Calculated properties

When La2Si3O9 [P63/m] is calculated with PW91, the calculated largest energy gap near the Fermi level is 4.575 eV and the calculated energy separation between the highest filled and lowest empty states is 4.575 eV.
We ran Stillinger-Weber (force field) on HgCdSeTe [Pmm2, no. 25] and found that its volume per atom is 30.8 Å3/atom.
When the (100) surface of Sr2ZrSnO6 [I4/m] (8.7 Å film) is calculated with HSE06@PBE, the ionisation energy is 7.25 eV.
We ran WC on a neutral O-site vacancy (VO) (site 1 of 2) in Li2TaNbO6 [R3, no. 146] (40-atom cell, μi = μi(pure element)) (remark: doubtful: it includes the strain energy of another functional's geometry) and found that its defect formation enthalpy ΔHf is 6.48 eV.